PET-OMAD-S (machine-learned potential) predicts that Y2InSi (Amm2) has a mean atomic volume of 24.2 Å^3/atom.
PBEsol gives Nb4N5 (I4/m) (ε_[100] = +1.5%, uniaxial) a frequency of the lowest Γ-point optical mode (negative values denote imaginary frequencies) of 128.3 cm⁻¹.
LDA predicts that Ni6SnSb (P-6m2) has a formation energy of -0.22 eV atom⁻¹.
HSE06+D3 predicts that AgHS (Aem2) has a theoretical E_gap of 3.01 eV.
PET-OMAD-S (machine-learned potential) gives CaAsN (P21/m) a frequency of the lowest Γ-point optical mode (negative values denote imaginary frequencies) of 86.66 cm⁻¹.
PBEsol gives Na2AsH (I4mm) a theoretical minimum vertical band gap of 0.870 eV.
r²SCAN predicts that TaGe2 (P6222) has a formation energy of -0.19 eV atom⁻¹.
r²SCAN predicts that Cu2AlBS4 (I-4) (remark: without LO-TO splitting) has a highest phonon wavenumber at q = 0 (without LO–TO splitting) of 604 cm⁻¹.
OFR2 gives MgPt2In (P4/mmm) a mean atomic volume of 16.3 Å^3/atom.
r²SCAN predicts that Ga2AlPAs2 (I-4m2) has a hole eff. mass (directional harmonic avg.) of 0.205 m_e.
HSE06 gives SrTa2S4O2 (C2) (remark: doubtful) an electron band mass of 1.23 m_e.
HSE06 gives LiSi2As3 (Imm2) a mean atomic volume of 21.4 Å^3/atom.
rev-vdW-DF2 predicts that ScHfZnGa (P4mm) has a mean atomic volume of 18.0 Å^3/atom.
HSE06 gives Ba5In (P4/mmm) (+1.2% biaxial strain in the (100) plane) a theoretical E_gap of 0.00 eV.
r²SCAN+D4 predicts that Ba2AuO4 (I4/mmm) has an average DOS within approximately ±0.2 eV of the Fermi level of 0.075 states/eV per atom.
Hartree-Fock predicts that CuAlI4 (I-4) has a mean atomic volume of 51.0 Å^3/atom.